According to r2SCAN, Ag4 F5 Li1 [No. 79] has an in-plane (ab) electron effective mass of 0.54 m₀ and an electron m* (∥ c) of 1.2 m₀.